Simulation summary

1. tetragonal ZrSiTe (zirconium silicon telluride) (P4/nmm, no. 129), r²SCAN geometry: r²SCAN + spin-orbit coupling (remark: without dispersion, so weakly bound layers or chains may lie too far apart) ⟨v_F⟩ 7.08 ×10⁵ m/s
2. O solute at the Σ9(114)[1-10] STGB in fcc Rh, 1 solute atom per 1.23 nm²: RPBE (remark: only its sign in r2SCAN was checked against measurements; the fracture surfaces are metastable) change in Griffith work of interfacial separation per solute atom (Rice-Wang, negative if embrittling), solute at the energetically preferred site on either fracture surface -2.18 eV
3. D023-ZrGa3, r²SCAN geometry: PBEsol + Boltzmann transport with a constant mean free path (remark: the same calculation in r2SCAN missed its lab check; so anisotropic that a polycrystal's value can lie far from the mean) low-field Hall coefficient R_0 for H ∥ a at T = 295 K -2.20 ×10⁻¹⁰ m³/C, ordinary weak-field Hall coefficient at 295 K with the field along the c axis (negative for electron-like carriers) -0.338 ×10⁻¹⁰ m³/C, ordinary Hall coefficient R_0 in the weak-field limit at 295 K, averaged over directions (negative for electron-like carriers) -1.58 ×10⁻¹⁰ m³/C
4. gas-phase reaction [BH2(OMe)]2 → 2 BH2(OMe): ωB97M-V//PBE0-D3(BJ) (remark: not checked against measurements) ΔH_diss(298 K) 45.3 kJ/mol, Gibbs energy change on reaction at 298 K and 1 bar -11 kJ/mol, Gibbs energy change on reaction at 500 K and 1 bar -50 kJ/mol, Gibbs energy change on reaction at 700 K and 1 bar -88 kJ/mol